Simulation summary

* Mn3FeCo4 in P4/mmm: r2SCAN+rVV10 largest atomic moment 3.11 μB, magnetisation 2.19 T, size of the spin polarisation at Fermi level 82 %, lead of parallel spins over the best other order 91 meV per magnetic atom
* VXe15N16H16O48F32 in Cm: r2SCAN (remark: the magnetic order is undecided) largest atomic moment 0.40 μB, magnetisation 0.02 T
* FeCo4Ni4 in I4/mmm: r2SCAN largest atomic moment 2.96 μB, magnetisation 1.57 T, size of the spin polarisation at Fermi level 60 %, lead of parallel spins over the best other order 15 meV per magnetic atom
* La2FeSn4 in Amm2: r2SCAN largest atomic moment 2.65 μB, magnetisation 0.00 T, size of the spin polarisation at Fermi level 0.00 %, lead of parallel spins over the best other order -18 meV per magnetic atom
* Mn3CuAl4 in Pmmm: r2SCAN largest atomic moment 3.04 μB, magnetisation 0.00 T, size of the spin polarisation at Fermi level 0.00 %, lead of parallel spins over the best other order -6 meV per magnetic atom
* Ca16IrSi7O32 in Cm: r2SCAN largest atomic moment 0.96 μB, magnetisation 0.05 T
* NiAl15Sn8O32 in P1: r2SCAN (remark: the magnetic order is undecided) largest atomic moment 1.86 μB, magnetisation 0.04 T, lead of parallel spins over the best other order 0.0 meV per magnetic atom
* GeIr2O6 in C2/m: r2SCAN+rVV10 largest atomic moment 0.47 μB, magnetisation 0.00 T, lead of parallel spins over the best other order -11 meV per magnetic atom
* GdZn2 in Imma: r2SCAN largest atomic moment 7.25 μB, magnetisation 1.50 T, size of the spin polarisation at Fermi level 14 %, lead of parallel spins over the best other order 13 meV per magnetic atom
* Sm2Co15Ga2 in R-3m: r2SCAN (remark: 4f moments left out) largest atomic moment 1.84 μB, magnetisation 1.12 T, size of the spin polarisation at Fermi level 51 %, lead of parallel spins over the best other order 127 meV per magnetic atom
* Cu16Cd7NiSn8Te16S16 in Fmm2: r2SCAN+rVV10 (remark: the magnetic order is undecided) largest atomic moment 1.16 μB, magnetisation 0.00 T, size of the spin polarisation at Fermi level 0.00 %, lead of parallel spins over the best other order -2 meV per magnetic atom
* Ho2GaSi in P2_1/m: r2SCAN (remark: 4f moments left out; the magnetic order is undecided) largest atomic moment 0.06 μB, magnetisation 0.04 T, size of the spin polarisation at Fermi level 9 %